- amorphous form of Ga2O3, Ga atom (bonded to 4 O; 2.48 Å from the defect) at interstitial H (charge -1; as a hydroxyl; nearest metals Ga at 2.4 Å, Ga at 2.5 Å, Ga at 2.6 Å, Ga at 2.6 Å and Ga at 2.9 Å): HSE06 on r²SCAN geometries (remark: such values missed their lab check; a learned potential made the glass; metals trap two of the electrons; includes a lasting rearrangement of the glass) quadrupole coupling C_Q of ⁷¹Ga 12.4 MHz
- a-Ga-Zn-O (cation ratio Ga:Zn = 5:1), Ga atom (bonded to 5 O; 3.35 Å from the defect) at an O vacancy holding one H (charge -1; as H on metal; the missing O was bonded to 3 Ga; nearest metals Ga at 1.8 Å, Ga at 1.8 Å, Ga at 2.5 Å, Ga at 3.4 Å and Ga at 3.7 Å): r2SCAN meta-GGA (remark: such values missed their lab check; a learned potential made the glass; metals trap two of the electrons) quadrupole coupling C_Q of ⁷¹Ga 20.4 MHz, field-gradient asymmetry η 0.36
- amorphous Ga-Zn oxide (Ga:Zn = 2:1), Ga atom (bonded to 4 O at 1.81 to 1.90 Å) (the lower in coupling of 2 such), defect-free, quenched sample 8: r²SCAN with semicore states (remark: such values missed their lab check; a learned potential made the glass) quadrupole coupling C_Q of ⁷¹Ga -9.8 MHz
- a-In-Ga-O (cation ratio In:Ga = 1:2), Ga atom (bonded to 4 O; 2.83 Å from the defect) at interstitial H (charge +1; as a hydroxyl; nearest metals Ga at 2.5 Å, In at 2.6 Å, Ga at 2.7 Å, Ga at 2.8 Å and In at 3.2 Å): HSE06 on r²SCAN geometries (remark: such values missed their lab check; a learned potential made the glass) quadrupole coupling C_Q of ⁷¹Ga -18.5 MHz
- a-In-Ga-O (cation ratio In:Ga = 1:5), Ga atom (bonded to 5 O; 3.37 Å from the defect) at an O vacancy (charge 0; the missing O was bonded to 3 Ga; nearest metals Ga at 1.5 Å, Ga at 1.5 Å, Ga at 3.4 Å, Ga at 3.7 Å and Ga at 3.7 Å): HSE06 on r²SCAN geometries (remark: such values missed their lab check; a learned potential made the glass; includes a lasting rearrangement of the glass) quadrupole coupling C_Q of ⁷¹Ga 16.8 MHz
- In-Ga-Zn oxide (amorphous, 2:1:1 metal atomic ratio), Ga atom (bonded to 4 O; 3.58 Å from the defect) at interstitial H (charge +1; as a hydroxyl; nearest metals Ga at 2.4 Å, Ga at 2.6 Å, Ga at 2.8 Å, In at 3.1 Å and Zn at 3.1 Å): HSE06 on r²SCAN geometries (remark: such values missed their lab check; a learned potential made the glass; the sign means little, as η is near 1) quadrupole coupling C_Q of ⁷¹Ga -18.5 MHz
- In-Ga-Zn oxide (amorphous, 2:3:1 metal atomic ratio), Ga atom (bonded to 5 O; 3.45 Å from the defect) at an O vacancy holding one H (charge +1; as H on metal; the missing O was bonded to 2 In, 1 Ga and 1 Zn; nearest metals Ga at 2.1 Å, In at 2.2 Å, Zn at 2.3 Å, In at 2.9 Å and Ga at 3.5 Å): HSE06 on r²SCAN geometries (remark: such values missed their lab check; a learned potential made the glass) quadrupole coupling C_Q of ⁷¹Ga -16.6 MHz
- In-Ga-Zn oxide (amorphous, 1:3:2 metal atomic ratio), Ga atom (bonded to 5 O at 1.85 to 2.33 Å), defect-free, quenched sample 8: LAK on r²SCAN geometries (remark: such values missed their lab check; a learned potential made the glass) quadrupole coupling C_Q of ⁷¹Ga 10.5 MHz